DFT results

Within r2SCAN, the V_C–S complex in cubic TaC (tantalum monocarbide) (space group Fm-3m, No. 225) (sulfur with 6 Ta and 12 C in its coordination shell) is found to have a d_min(S-Ta) of 2.46 Å, a d_min(S-C) of 3.16 Å and an off-center displacement of S from the vacancy at the nearest ideal C site of 0.00 Å.